AlMe3 adsorbed on bare rutile TiO2(110), coverage 0.87 per nm², intact
functional: r2SCAN+rVV10
remark: not checked against measurements; partly dissociated, with a bond stretched by over 18%; depends on the slab's thickness; at best metastable, as a reacted form is lower in r2SCAN+rVV10
adsorption energy (against half a free Al2Me6 molecule): -1.00 eV